Calculated properties

When ZrSi5N8 (R-3m) is calculated with GGA-PBEsol, the electron effective mass m* is 0.47 m_e.
We ran PET-OMAD-S (machine-learned potential) on Ba2LaTaO6 (R-3) (+3% isotropic strain within the (0001) plane) (remark: without LO-TO splitting) and found that its highest-frequency Γ mode without LO–TO splitting is 709 cm-1.
We ran r²SCAN on ordered Ge0.25Si0.75 (Pmn21) and found that its computed bandgap is 0.7 eV.
When Nb2SiC (P4/mmm) is calculated with GGA-PBE, the enthalpy of formation is 0.0 eV atom⁻¹.